DFT results

Calculations on BaIr<sub>2</sub>Sn<sub>4</sub> intermetallic in Pnma, orthorhombic with r2SCAN meta-GGA yield a mean Bader charge (Ba) of 1.13 e, a mean Bader charge (Ir) of -1.35 e and a mean Bader charge (Sn) of 0.39 e.
Calculations on Nb<sub>2</sub>CSb<sub>2</sub> in R-3m, rhombohedral with r2SCAN+rVV10 yield a mean Bader charge (Nb) of 1.32 e, a mean Bader charge (C) of -1.89 e and a mean Bader charge (Sb) of -0.38 e.
With r2SCAN meta-GGA, we obtain for the barium mercury fluoride BaHg<sub>2</sub>F<sub>6</sub> in P-31m, trigonal a mean Bader charge (Ba) of 1.76 e, a mean Bader charge (Hg) of 1.32 e and a mean Bader charge (F) of -0.73 e.
Calculations on Rb<sub>6</sub>OCl<sub>4</sub> in R-3c, rhombohedral with r2SCAN+rVV10 yield a mean Bader charge (Rb) of 0.82 e, a mean Bader charge (O) of -1.49 e and a mean Bader charge (Cl) of -0.86 e.
Calculations on Nb<sub>3</sub>Fe<sub>8</sub>Zn intermetallic in R3m, rhombohedral with r2SCAN meta-GGA yield a mean Bader charge (Nb) of 0.93 e, a mean Bader charge (Fe) of -0.35 e and a mean Bader charge (Zn) of 0.02 e.
Calculations on zinc oxysulfate (Zn<sub>3</sub>O(SO<sub>4</sub>)<sub>2</sub>) in P2<sub>1</sub>/m, monoclinic with r2SCAN meta-GGA yield a mean Bader charge (Zn) of 1.44 e, a mean Bader charge (S) of 4.12 e and a mean Bader charge (O) of -1.40 e.
Calculations on orthorhombic MoO5U in Pcca with r2SCAN+U yield a mean Bader charge (U) of 2.93 e, a mean Bader charge (Mo) of 2.64 e and a mean Bader charge (O) of -1.11 e.
Calculations on Y<sub>5</sub>Si<sub>2</sub>Sb<sub>2</sub> in Cmce, orthorhombic with r2SCAN+rVV10 yield a mean Bader charge (Y) of 1.57 e, a mean Bader charge (Si) of -2.09 e and a mean Bader charge (Sb) of -1.85 e.
With r2SCAN meta-GGA, we obtain for Ti<sub>5</sub>TaSn<sub>2</sub> intermetallic in I4/mmm, tetragonal a mean Bader charge (Ti) of 0.76 e, a mean Bader charge (Ta) of -1.32 e and a mean Bader charge (Sn) of -1.25 e.
Calculations on MgRh2Si in Fm-3m with r2SCAN meta-GGA yield a mean Bader charge (Mg) of 1.62 e, a mean Bader charge (Rh) of -1.04 e and a mean Bader charge (Si) of 0.46 e.
Calculations on LaAu<sub>2</sub>GaAl intermetallic in P4/nmm, tetragonal with r2SCAN meta-GGA yield a mean Bader charge (La) of 1.63 e, a mean Bader charge (Au) of -1.76 e, a mean Bader charge (Ga) of 0.26 e and a mean Bader charge (Al) of 1.63 e.
Calculations on Yb2NCl3 in P-1 with r2SCAN meta-GGA yield a mean Bader charge (Yb) of 1.71 e, a mean Bader charge (N) of -1.07 e and a mean Bader charge (Cl) of -0.78 e.
Calculations on the lithium chromium tin sulfide LiCrSnS<sub>4</sub> in Imma, orthorhombic with r2SCAN meta-GGA yield a mean Bader charge (Li) of 0.88 e, a mean Bader charge (Cr) of 1.44 e, a mean Bader charge (Sn) of 1.71 e and a mean Bader charge (S) of -1.01 e.
Calculations on the barium calcium silicide BaCa<sub>4</sub>Si<sub>3</sub> in P4/mmm, tetragonal with r2SCAN meta-GGA yield a mean Bader charge (Ba) of 1.16 e, a mean Bader charge (Ca) of 1.30 e and a mean Bader charge (Si) of -2.12 e.
With r2SCAN meta-GGA, we obtain for the titanium tin sulfide Ti<sub>2</sub>SnS<sub>4</sub> in C2/m, monoclinic a mean Bader charge (Ti) of 1.76 e, a mean Bader charge (Sn) of 0.95 e and a mean Bader charge (S) of -1.12 e.
Calculations on WNi4Pd in F-43m with r2SCAN meta-GGA yield a mean Bader charge (W) of 0.98 e, a mean Bader charge (Ni) of -0.15 e and a mean Bader charge (Pd) of -0.38 e.
Calculations on LaWO4Br in C2/m with r2SCAN meta-GGA yield a mean Bader charge (La) of 2.25 e, a mean Bader charge (W) of 2.98 e, a mean Bader charge (O) of -1.13 e and a mean Bader charge (Br) of -0.70 e.
Calculations on the cesium platinum uranium oxide CsPtUO<sub>6</sub> in Imma, orthorhombic with r2SCAN meta-GGA yield a mean Bader charge (Cs) of 0.91 e, a mean Bader charge (Pt) of 1.93 e, a mean Bader charge (U) of 3.01 e and a mean Bader charge (O) of -0.98 e.
With r2SCAN meta-GGA, we obtain for CaPt<sub>2</sub> intermetallic in P6<sub>3</sub>/mmc, hexagonal a mean Bader charge (Ca) of 1.42 e and a mean Bader charge (Pt) of -0.71 e.
Calculations on MgAu<sub>6</sub>Al<sub>5</sub> intermetallic in Cmmm, orthorhombic with r2SCAN meta-GGA yield a mean Bader charge (Mg) of 1.65 e, a mean Bader charge (Au) of -1.77 e and a mean Bader charge (Al) of 1.79 e.
With r2SCAN+rVV10, we obtain for C20H28N6O6S2 in P-1 a mean Bader charge (C) of 0.15 e, a mean Bader charge (H) of 0.24 e, a mean Bader charge (O) of -1.41 e, a mean Bader charge (N) of -1.34 e and a mean Bader charge (S) of 3.39 e.
With r2SCAN meta-GGA, we obtain for the strontium gadolinium platinum oxide SrGd<sub>2</sub>PtO<sub>5</sub> in P4/mbm, tetragonal a mean Bader charge (Sr) of 1.62 e, a mean Bader charge (Gd) of 2.10 e, a mean Bader charge (Pt) of 0.69 e and a mean Bader charge (O) of -1.30 e.
Calculations on the barium strontium molybdenum oxide Ba<sub>2</sub>SrMoO<sub>6</sub> in Fm-3m, cubic with r2SCAN meta-GGA yield a mean Bader charge (Ba) of 1.62 e, a mean Bader charge (Sr) of 1.57 e, a mean Bader charge (Mo) of 2.90 e and a mean Bader charge (O) of -1.28 e.
Calculations on the sodium silver lead fluoride Na<sub>2</sub>AgPbF<sub>6</sub> in R3, rhombohedral with r2SCAN meta-GGA yield a mean Bader charge (Na) of 0.90 e, a mean Bader charge (Ag) of 0.97 e, a mean Bader charge (Pb) of 1.81 e and a mean Bader charge (F) of -0.77 e.